Calculated properties

We ran r²SCAN on an O atom (of a hydroxyl; neighbours Zn at 2.02 Å (which has 5 O), Zn at 2.14 Å (4 O), In at 2.40 Å (6 O); H at 0.989 Å; 0.99 Å from the defect) at interstitial H (charge -1; as a hydroxyl; nearest metals Zn at 2.4 Å, Zn at 2.4 Å, Zn at 2.5 Å, In at 2.7 Å and Ga at 2.8 Å) in InGaZnO<sub>4</sub> with an amorphous structure (remark: such values missed their lab check; a learned potential made the glass; metals trap two of the electrons, and in HSE06 such forms are almost never as stable as charge +1; includes a lasting rearrangement of the glass) and found that its ¹⁷O quadrupolar coupling constant C_Q is -4.21 MHz and its quadrupolar asymmetry is 0.19.